First-principles data

CCSD(T)//ωB97X-D3(BJ) predicts that the gas-phase ion-pair formation e⁻ + CoCp(PH3) → CoCp⁻ + PH3⁺ + e⁻ (remark: not checked against measurements; some of this molecule's thresholds have a large triples correction; a structure keeps a stray imaginary mode) has a thermochemical reaction threshold ΔE(0 K) of 10.62 eV.